Calculated properties

A Zn atom (neighbours O at 1.88, 1.94 and 2.21 Å; nearest metal Zn at 2.80 Å; 1.83 Å from the defect) at an O vacancy (charge +1; the missing O was bonded to 1 Ga and 2 Zn; nearest metals Ga at 1.8 Å, Zn at 1.8 Å, Zn at 1.8 Å, Zn at 3.1 Å and Zn at 3.4 Å) in amorphous Ga-Zn-O with Ga:Zn = 1:5 was studied in r2SCAN meta-GGA (remark: not checked against measurements; a learned potential made the glass; the isotropic part lacks core polarization; this form is never the stable one in HSE06), where its isotropic ⁶⁷Zn hyperfine coupling constant equals 90.0 MHz, its principal value of A(⁶⁷Zn) with the smallest magnitude equals 82.0 MHz, its intermediate-magnitude principal value of the ⁶⁷Zn hyperfine tensor equals 85.0 MHz and its largest-magnitude principal value of the ⁶⁷Zn hyperfine tensor equals 103 MHz.

Within LAK on r2SCAN geometries, a Zn atom (neighbours O at 1.99, 2.04, 2.08, 2.10 and 2.11 Å; H at 1.85 Å; nearest metal Ga at 2.98 Å; 1.85 Å from the defect) at interstitial H (charge 0; as H on metal; nearest metals Zn at 1.9 Å, Zn at 1.9 Å, In at 2.8 Å, In at 3.0 Å and Ga at 3.2 Å) in non-crystalline In–Ga–Zn oxide with [In]:[Ga]:[Zn] = 2:3:1 (remark: a learned potential made the glass; the isotropic part lacks core polarization; this form is never the stable one in HSE06) is found to have an isotropic ⁶⁷Zn hyperfine coupling constant of -42.1 MHz, a principal value of A(⁶⁷Zn) with the smallest magnitude of -22.7 MHz, an intermediate-magnitude principal value of the ⁶⁷Zn hyperfine tensor of -50.9 MHz and a largest-magnitude principal value of the ⁶⁷Zn hyperfine tensor of -52.7 MHz.

A Zn atom (neighbours O at 1.98, 2.02, 2.08 and 2.24 Å; nearest metal Zn at 2.96 Å; 1.9 Å from the defect) at an O vacancy (charge +1; the missing O was bonded to 3 Zn; nearest metals Zn at 1.9 Å, Zn at 1.9 Å, Zn at 2.5 Å, Zn at 3.0 Å and Zn at 3.0 Å) in non-crystalline In–Ga–Zn oxide with [In]:[Ga]:[Zn] = 1:1:4 was studied in r2SCAN meta-GGA (remark: not checked against measurements; a learned potential made the glass; it may ionize in a larger cell; the isotropic part lacks core polarization; this form is never the stable one in HSE06), where its isotropic ⁶⁷Zn hyperfine coupling constant equals 163 MHz, its principal value of A(⁶⁷Zn) with the smallest magnitude equals 156 MHz, its intermediate-magnitude principal value of the ⁶⁷Zn hyperfine tensor equals 158 MHz and its largest-magnitude principal value of the ⁶⁷Zn hyperfine tensor equals 174 MHz.

Within LAK on r2SCAN geometries, a Zn atom (neighbours O at 1.93, 1.97 and 1.98 Å; nearest metal In at 3.01 Å; 1.7 Å from the defect) at an O vacancy (charge +1; the missing O was bonded to 3 In and 1 Zn; nearest metals Zn at 1.7 Å, In at 2.1 Å, In at 2.4 Å, In at 2.7 Å and In at 3.4 Å) in non-crystalline In–Ga–Zn oxide with [In]:[Ga]:[Zn] = 3:1:2 (remark: not checked against measurements; a learned potential made the glass; it may ionize in a larger cell; the isotropic part lacks core polarization; this form is never the stable one in HSE06) is found to have an isotropic ⁶⁷Zn hyperfine coupling constant of 76.0 MHz, a principal value of A(⁶⁷Zn) with the smallest magnitude of 68.7 MHz, an intermediate-magnitude principal value of the ⁶⁷Zn hyperfine tensor of 69.6 MHz and a largest-magnitude principal value of the ⁶⁷Zn hyperfine tensor of 89.5 MHz.

A Zn atom (neighbours O at 1.90, 1.90, 1.98 and 2.22 Å; nearest metal Ga at 2.84 Å; 4.76 Å from the defect) at an O vacancy (charge +1; the missing O was bonded to 1 Ga and 2 Zn; nearest metals Ga at 1.7 Å, Zn at 2.0 Å, Zn at 2.3 Å, Ga at 3.2 Å and Ga at 3.5 Å) in amorphous Ga-Zn oxide (Ga:Zn = 1:2) was studied in r2SCAN meta-GGA (remark: not checked against measurements; a learned potential made the glass; the isotropic part lacks core polarization; this form is never the stable one in HSE06), where its isotropic ⁶⁷Zn hyperfine coupling constant equals 19.6 MHz, its principal value of A(⁶⁷Zn) with the smallest magnitude equals 18.0 MHz, its intermediate-magnitude principal value of the ⁶⁷Zn hyperfine tensor equals 19.2 MHz and its largest-magnitude principal value of the ⁶⁷Zn hyperfine tensor equals 21.5 MHz.

Within LAK on r2SCAN geometries, a Zn atom (neighbours O at 1.99, 2.05, 2.06 and 2.08 Å; H at 1.60 Å; nearest metal Ga at 2.79 Å; 1.6 Å from the defect) at interstitial H (charge 0; as H on metal; nearest metals Zn at 1.6 Å, Ga at 2.6 Å, Zn at 3.2 Å, Ga at 3.4 Å and In at 3.4 Å) in non-crystalline In–Ga–Zn oxide with [In]:[Ga]:[Zn] = 1:2:1 (remark: a learned potential made the glass; the structure isn't a minimum in HSE06; the isotropic part lacks core polarization; this form is never the stable one in HSE06) is found to have an isotropic ⁶⁷Zn hyperfine coupling constant of -47.3 MHz, a principal value of A(⁶⁷Zn) with the smallest magnitude of -24.5 MHz, an intermediate-magnitude principal value of the ⁶⁷Zn hyperfine tensor of -41.6 MHz and a largest-magnitude principal value of the ⁶⁷Zn hyperfine tensor of -75.6 MHz.

A Zn atom (neighbours O at 2.01, 2.02, 2.09 and 2.10 Å; H at 1.94 Å; nearest metal Ga at 2.89 Å; 1.94 Å from the defect) at interstitial H (charge 0; as H on metal; nearest metals Zn at 1.9 Å, In at 2.2 Å, Ga at 2.2 Å, Ga at 3.1 Å and Ga at 3.3 Å) in non-crystalline In–Ga–Zn oxide with [In]:[Ga]:[Zn] = 1:3:2 was studied in r2SCAN meta-GGA (remark: a learned potential made the glass; the structure isn't a minimum in HSE06; the isotropic part lacks core polarization; this form is never the stable one in HSE06), where its isotropic ⁶⁷Zn hyperfine coupling constant equals -20.0 MHz, its principal value of A(⁶⁷Zn) with the smallest magnitude equals -12.2 MHz, its intermediate-magnitude principal value of the ⁶⁷Zn hyperfine tensor equals -22.5 MHz and its largest-magnitude principal value of the ⁶⁷Zn hyperfine tensor equals -25.2 MHz.

Within LAK on r2SCAN geometries, a Zn atom (neighbours O at 1.88, 2.02, 2.04 and 2.13 Å; H at 1.70 Å; nearest metal Zn at 2.71 Å; 1.7 Å from the defect) at interstitial H (charge 0; as H on metal; nearest metals Zn at 1.7 Å, Zn at 1.7 Å, Zn at 2.6 Å, Zn at 2.7 Å and Zn at 3.0 Å) in amorphous InGaZnO4 (cooled at 270 K/ps) (remark: a learned potential made the glass; the isotropic part lacks core polarization; this form is never the stable one in HSE06) is found to have an isotropic ⁶⁷Zn hyperfine coupling constant of -19.8 MHz, a principal value of A(⁶⁷Zn) with the smallest magnitude of -6.1 MHz, an intermediate-magnitude principal value of the ⁶⁷Zn hyperfine tensor of -17.1 MHz and a largest-magnitude principal value of the ⁶⁷Zn hyperfine tensor of -36.1 MHz.